the gas-phase dissociative ionization e⁻ + FeF(CO)2 → Fe(CO)2 + F⁺ + 2 e⁻ by CCSD(T)//ωB97X-D3(BJ) (remark: not checked against measurements; a ground state's spin is unsure; spin-contaminated) -> thermodynamic threshold (T = 0 K) 22.22 eV